compound; system; method; remark; result
a-InGaZnO (In:Ga:Zn = 3:1:2); O atom (bonded to 2 In and 2 Zn at 2.02 to 2.39 Å), defect-free, quenched sample 5; LAK on r2SCAN geometries; "such values missed their lab check; a learned potential made the glass"; electric quadrupole coupling constant C_Q of the O-17 nucleus 4.15 MHz
TiCl₄ on pristine hexagonal wurtzite ZnO(10-10); coverage 0.75 per nm², intact; r2SCAN+rVV10; at best metastable, as a reacted form is lower in r2SCAN+rVV10; "length of the shortest adsorbate-to-surface Cl-Zn bond 2.29 Å; length of the shortest adsorbate-to-surface Ti-O bond 1.87 Å; largest change in Ti–Cl bond distance upon adsorption 0.346 Å"
β-Si3N4(0001) with 6.0 NH2 and 6.0 NH per nm²; etch step (*N)2(*NH)SiF + H2O(g) → (*N)(*NH)SiF(OH) + *NH (H2O breaking the Si-N back bond (to *N)), 1.50 nm² cell; transition-state theory on r2SCAN+rVV10; "this method missed its lab check on barriers; a lower path may exist"; "log10 of the rate per vacant site in s⁻¹ for barrier crossing from the gas phase, 1 Torr and 25 °C -32.9; log10 of the rate per vacant site in s⁻¹ for barrier crossing from the gas phase, 1 Torr and 250 °C -18.1; log10 of the rate per vacant site in s⁻¹ for barrier crossing from the gas phase, 1 Torr and 600 °C -10.1; log10 of the rate coefficient in s⁻¹ for crossing the activation barrier from the adsorbed state, 25 °C -29.8; log10 of the rate coefficient in s⁻¹ for crossing the activation barrier from the adsorbed state, 250 °C -12.3; log10 of the rate coefficient in s⁻¹ for crossing the activation barrier from the adsorbed state, 600 °C -3.0"
bulk ZnO (P63mc) in which antimony occupies 6.25% of the zinc positions (impurity density 2.6×10²¹ cm⁻³); periodic array of neutral dopants, at the undoped r2SCAN lattice, site symmetry 1, no spin-orbit coupling; LAK on r2SCAN geometries; "not checked against measurements; another form is close in energy, and other methods may prefer it"; impurity scattering potential for electrons (rms matrix element times cell volume) at q = 0.60 Å⁻¹ and 1.05 eV from the conduction band edge 190 eV Å³
a-TiO₂ (4.1 OH/nm²); "tetrakis(dimethylamido)hafnium adsorbed on a full inhibitor layer of acetic acid (bound by AcOH + OH* → C2H3O2* + H2O; 4.1 per nm²), 1.46 nm² cell"; transition-state theory on HSE06-D3(BJ)//r2SCAN+rVV10; "not checked against measurements; one patch of a glass that a learned potential made; with estimated vibrations"; 150 °C rate constant for desorption as the intact molecule, as log10(k/s⁻¹) 11.2
gaseous SF; name: sulfur monofluoride; PBE0-D3(BJ)//ωB97X-D3(BJ); this method's mean absolute error is over its lab check's limit; adiabatic electron affinity Eea 2.13 eV
amorphous In-Ga-Zn oxide (In:Ga:Zn = 1:3:2); "O atom (bonded to 1 In, 1 Ga and 1 Zn; 3.51 Å from the defect) at interstitial H (charge +1; as a hydroxyl; nearest metals Ga at 2.5 Å, Ga at 2.6 Å, In at 2.9 Å, In at 3.3 Å and Zn at 3.5 Å)"; LAK on r2SCAN geometries; "such values missed their lab check; a learned potential made the glass"; electric quadrupole coupling constant C_Q of the O-17 nucleus 4.30 MHz
α-Al₂O₃; O interstitial (Oᵢ), net spin 2 μB at charge +2 and 1 μB at charge +1; DD-r2SCAN; "the same atoms are lower as another defect; the spin is unsure; such values missed their lab check"; "lattice relaxation energy in charge state +2, starting from the relaxed structure of charge state +1 1.50 eV; Huang–Rhys factor for lattice relaxation after the charge-state change +1 → +2, evaluated in charge state +2 27; effective vibrational energy ħΩ of the charge +2 state along the +2/+1 configuration coordinate 48 meV; lattice relaxation energy in charge state +1, starting from the relaxed structure of charge state +2 1.92 eV; Huang–Rhys factor for lattice relaxation after the charge-state change +2 → +1, evaluated in charge state +1 31; effective vibrational energy ħΩ of the charge +1 state along the +2/+1 configuration coordinate 55 meV"